{"formula": "silicon-rich a-SiN:H ([H] = 13 at.%, cell composition Si52N56H16)", "case": "reaction Si-N + NH3 → Si-NH2 + H-N of one molecule with one Si-N bond, at one 1.78 Å bond picked as typical, with the attacked Si bonded to 3 N and 1 Si, and the leaving N to 3 Si at angles of 116° and 122° to the bond", "xc": "r²SCAN+rVV10", "remark": "this method missed its lab check on reaction energies; the glass is a bond-switching model; the attacked bond doesn't fully break", "free energy change of the reaction at 25 °C with every gaseous species at 1 bar [eV]": 2.10, "free energy change of the reaction at 400 °C with every gaseous species at 1 bar [eV]": 2.75, "free energy change of the reaction at 900 °C with every gaseous species at 1 bar [eV]": 3.57}